Simulation summary

hexagonal BaSr$_{2}$Ga$_{2}$Al$_{3}$ in P6$_{3}$/mmc, mercury at the gallium position, sublattice concentration 1/8 by r2SCAN+D3(BJ)-ATM => DOS near E$_{F}$ (about ±0.4 eV) 0.387 states/eV per atom